First-principles data

formula, case, method, remark, ¹⁷O QCC (C_Q) [MHz]
InGaZnO₄ quenched into the amorphous state at 270 K ps⁻¹, "O atom (bonded to 1 In and 2 Ga; 2.84 Å from the defect) at interstitial H (charge +1; as a hydroxyl; nearest metals Ga at 2.5 Å, Zn at 2.5 Å, Ga at 2.7 Å, Ga at 3.4 Å and In at 3.4 Å)", LAK on r2SCAN geometries, such values missed their lab check; a learned potential made the glass, 4.73